Calculated properties

| Crystal | Space group | Theory | Remark | Excess enthalpy over a mechanical mixture of C2/m Cs$_2$SrSn$_2$Se$_4$ and C2/m Cs$_2$SrSn$_2$S$_4$ [meV atom⁻¹] |
|---|---|---|---|---|
| Cs2SrSn2Se2S2 | C2/m | PET-MAD-S 1.6 (machine-learned potential) | doubtful: the cell and its end members may not have kept one structure | -4.236 |